Computed values

CaIr<sub>2</sub>Si<sub>2</sub>(001) slab in Pnma, no. 62; r²SCAN; surface energy: 1.3 J/m²